Simulation summary

With transition-state theory on rev-vdW-DF2//r²SCAN+rVV10, we obtain for the etch step (*O)SiF3 + CH3F(g) → *OCH3 + SiF4(g) (CH3F breaking the last Si-O back bond; once the site has reacted with 1 HF) on α-quartz SiO2(0001) with 9.7 geminal silanols per nm² (1.44 nm² cell) (remark: r2SCAN+rVV10 missed its lab check on barriers; other bonds change too) a log10 reaction rate (s⁻¹ per free site, from gas, 1 Torr, 25 °C) of -58.9, a log10 reaction rate (s⁻¹ per free site, from gas, 1 Torr, 250 °C) of -33.2, a log10 reaction rate (s⁻¹ per free site, from gas, 1 Torr, 600 °C) of -19.3, a log10 k (k in s⁻¹, reaction from the adsorbed state, 25 °C) of -55.1, a log10 k (k in s⁻¹, reaction from the adsorbed state, 250 °C) of -27.2 and a log10 k (k in s⁻¹, reaction from the adsorbed state, 600 °C) of -12.4. With transition-state theory on r²SCAN+rVV10, we obtain for the etch step (*Ge)(*GeH)2Ge• + CCl4(g) → (*Ge)(*GeH)2GeCl + CCl3(g) (the dangling bond taking Cl from CCl4) on Ge(110), with one H on each top Ge atom (1.36 nm² cell) (remark: this method missed its lab check on barriers; semilocal DFT tends to lower or remove radicals' barriers) a log10 reaction rate (s⁻¹ per free site, from gas, 1 Torr, 600 °C) of 3.8. Calculations on the reaction O-Al(OMe)2* + H2O → O-Al(OH)(OMe)* + MeOH (co-reactant's ligand exchange; following O-H* + Al(OMe)3 → O-Al(OMe)2* + MeOH; the grafted Al is bonded to one O and two OH of the surface) on hydroxylated α-Al₂O₃(0001) with 15.3 bridging OH per nm² (simulation box cross-sectional area: 1.37 nm2) with transition-state theory on rev-vdW-DF2//r²SCAN+rVV10 (remark: r2SCAN+rVV10 missed its lab check on barriers; the products lie above the transition state) yield a log10 reaction rate (s⁻¹ per free site, from the gas, 1 Torr, 300 °C) of 4.6, a log10 reaction rate (s⁻¹ per free site, from the gas, 1 Torr, 400 °C) of 4.2, a base-10 logarithm of the forward reaction rate constant (s⁻¹) from the adsorbed complex at 100 °C of 9.0, a base-10 logarithm of the forward reaction rate constant (s⁻¹) from the adsorbed complex at 200 °C of 9.8, a base-10 logarithm of the forward reaction rate constant (s⁻¹) from the adsorbed complex at 300 °C of 10.4 and a base-10 logarithm of the forward reaction rate constant (s⁻¹) from the adsorbed complex at 400 °C of 10.8. Calculations on the reaction H(g) + NH2* → NH* + H2(g) (abstraction by a radical) at a surface Si atom on otherwise H-covered 3C-SiC(001)-2×1 (a neighbouring Si bears H, 1.52 nm² cell) with transition-state theory on RPBE//r²SCAN+rVV10 (remark: r2SCAN+rVV10 missed its lab check on barriers) yield a base-10 logarithm of the per-site rate (s⁻¹, per free site) of barrier crossing from the gas at 1 Torr and 1100 °C of 4.1, a base-10 logarithm of the per-site rate (s⁻¹, per free site) of barrier crossing from the gas at 1 Torr and 1350 °C of 4.2 and a base-10 logarithm of the per-site rate (s⁻¹, per free site) of barrier crossing from the gas at 1 Torr and 1600 °C of 4.4. Calculations on the reaction MeOH → OMe* + H* (dissociative adsorption) on GaAs(110) surface without adsorbates (slab model with a 1.35 nm² lateral cell) with transition-state theory on r²SCAN+rVV10 (remark: this method missed its lab check on barriers) yield a base-10 logarithm of the per-site rate (s⁻¹, per free site) of barrier crossing from the gas at 1 Torr and 200 °C of -2.5, a base-10 logarithm of the per-site rate (s⁻¹, per free site) of barrier crossing from the gas at 1 Torr and 300 °C of -1.8, a base-10 logarithm of the per-site rate (s⁻¹, per free site) of barrier crossing from the gas at 1 Torr and 400 °C of -1.2, a log10 of the surface reaction rate constant in s⁻¹, starting from the adsorbed state, at 100 °C of -5.3, a log10 of the surface reaction rate constant in s⁻¹, starting from the adsorbed state, at 200 °C of -1.5 and a log10 of the surface reaction rate constant in s⁻¹, starting from the adsorbed state, at 300 °C of 1.0. With transition-state theory on HSE06-D3(BJ)//r²SCAN+rVV10, we obtain for the etch step *Ga + *OH + HCl(g) → *Ga-Cl + H2O(g) (HCl turning OH into H2O; once the site has reacted with 1 HCl) on β-Ga₂O₃(010) (clean surface) (simulation box with 1.37 nm² in-plane area) (remark: not checked against measurements; a barrierless path may exist; the products lie above the transition state; the surface is metastable, as it has a lower form) a log10 reaction rate (s⁻¹ per free site, from gas, 1 Torr, 25 °C) of 4.0, a log10 reaction rate (s⁻¹ per free site, from gas, 1 Torr, 250 °C) of 3.4, a log10 reaction rate (s⁻¹ per free site, from gas, 1 Torr, 600 °C) of 3.1, a log10 k (k in s⁻¹, reaction from the adsorbed state, 25 °C) of 8.6, a log10 k (k in s⁻¹, reaction from the adsorbed state, 250 °C) of 9.7 and a log10 k (k in s⁻¹, reaction from the adsorbed state, 600 °C) of 10.3. Calculations on the etch step (*Si)2SiBr2 + H2O(g) → (*Si)SiBr2(OH) + *SiH (H2O breaking the Si-Si back bond; once the site has reacted with 1 Br2) on (2×1) Si(100) with one bromine atom chemisorbed on each atom of the surface dimers (simulation box with 1.18 nm² in-plane area) with transition-state theory on rev-vdW-DF2//r²SCAN+rVV10 (remark: r2SCAN+rVV10 missed its lab check on barriers; includes the strain of a crowded layer; one ligand starts as a bridge to another atom; other bonds change too) yield a log10 reaction rate (s⁻¹ per free site, from gas, 1 Torr, 25 °C) of -4.8, a log10 reaction rate (s⁻¹ per free site, from gas, 1 Torr, 250 °C) of -2.3, a log10 reaction rate (s⁻¹ per free site, from gas, 1 Torr, 600 °C) of -0.9, a log10 k (k in s⁻¹, reaction from the adsorbed state, 25 °C) of 1.8 and a log10 k (k in s⁻¹, reaction from the adsorbed state, 250 °C) of 5.3. With transition-state theory on rev-vdW-DF2//r²SCAN+rVV10, we obtain for the etch step (*N)2(*NH)SiBr + H2O(g) → (*N)2(*NH)Si(OH) + HBr(g) (H2O replacing Br) on β-Si₃N₄(0001) (NH₂: 6.0 nm⁻², NH: 6.0 nm⁻²) (simulation box with 1.50 nm² in-plane area) (remark: r2SCAN+rVV10 missed its lab check on barriers; the saddle may be that of another motion) a log10 reaction rate (s⁻¹ per free site, from gas, 1 Torr, 25 °C) of -13.0, a log10 reaction rate (s⁻¹ per free site, from gas, 1 Torr, 250 °C) of -5.9, a log10 reaction rate (s⁻¹ per free site, from gas, 1 Torr, 600 °C) of -2.0, a log10 k (k in s⁻¹, reaction from the adsorbed state, 25 °C) of -9.0, a log10 k (k in s⁻¹, reaction from the adsorbed state, 250 °C) of 0.9 and a log10 k (k in s⁻¹, reaction from the adsorbed state, 600 °C) of 6.3. Calculations on the etch step Cl2(g) → Cl (held as an anion, near the surface but with no covalent bond to it) + Cl (on its neighbour Si and a further Ge), with the surface's Si-Ge parted (the first reaction of Cl2 near the Si-Si back bond of (*Ge)(*Si)SiCl2; once the site has reacted with 1 Cl2) on Si₀.₅Ge₀.₅(100)(2×1) with one Cl per dimer atom (periodic surface cell, 1.22 nm² in area) with transition-state theory on HSE06-D3(BJ)//r²SCAN+rVV10 (remark: r2SCAN+rVV10 missed its lab check on barriers; a higher saddle may lie on the way; another bond may react more easily; includes the strain of a crowded layer; one random arrangement of the alloy) yield a log10 of the rate per empty site in s⁻¹ for gas-phase reactant at 1 Torr crossing the barrier at 25 °C of -8.8, a log10 of the rate per empty site in s⁻¹ for gas-phase reactant at 1 Torr crossing the barrier at 250 °C of -4.0, a log10 of the rate per empty site in s⁻¹ for gas-phase reactant at 1 Torr crossing the barrier at 600 °C of -1.2, a log10 of the surface reaction rate constant in s⁻¹ at 25 °C, from the adsorbed state of -2.5 and a log10 of the surface reaction rate constant in s⁻¹ at 250 °C, from the adsorbed state of 3.6. With transition-state theory on rev-vdW-DF2//r²SCAN+rVV10, we obtain for the reaction SiH3CH3(g) → SiH2CH3* + H* (dissociative adsorption; SiH2CH3 goes to the P atom and H to the Ge atom) at the two atoms of one dimer (bare Ge and bare P) on clean Ge(001)-(2×1) surface (slab model with a 2.56 nm² lateral cell) (remark: r2SCAN+rVV10 missed its lab check on barriers) a base-10 logarithm of the per-site rate (s⁻¹, per free site) of barrier crossing from the gas at 1 Torr and 300 °C of -0.1, a base-10 logarithm of the per-site rate (s⁻¹, per free site) of barrier crossing from the gas at 1 Torr and 400 °C of 0.1, a base-10 logarithm of the per-site rate (s⁻¹, per free site) of barrier crossing from the gas at 1 Torr and 500 °C of 0.3, a log10 of the surface reaction rate constant in s⁻¹, starting from the adsorbed state, at 300 °C of 8.1, a log10 of the surface reaction rate constant in s⁻¹, starting from the adsorbed state, at 400 °C of 8.6 and a log10 of the surface reaction rate constant in s⁻¹, starting from the adsorbed state, at 500 °C of 9.1.